Computed values

compound; symmetry; system; method; result
Ba2LaTaO6 (barium lanthanum tantalum oxide); P2_1/c; +2.25% shear strain between [001] and [010]; r2SCAN; "average nearest-neighbor distance ⟨d_NN⟩ 2.181 Å; minimum distance from Ta to its nearest neighbors 2.000 Å; maximum first-shell Ta–neighbour separation r_max 2.013 Å"
BaAg2GeSe4; I-42m; on the lattice of BaAg2SiSe4; HSE06; "average nearest-neighbor distance ⟨d_NN⟩ 2.558 Å; mean bond length between the Ge site and its 4 nearest neighbours 2.346 Å"
Nb4TaC5; I4/m; on the lattice of Hf4TaC5; r2SCAN; "average nearest-neighbor distance ⟨d_NN⟩ 2.286 Å; mean bond length between the Nb site and its 6 nearest neighbours 2.303 Å"
Na3AuTe2 (sodium gold telluride); I4_132; +3.6% uniaxial strain along [111], other dimensions held; HSE06; "average nearest-neighbor distance ⟨d_NN⟩ 2.904 Å; minimum distance from Na to its nearest neighbors 3.198 Å; maximum first-shell Na–neighbour separation r_max 3.660 Å"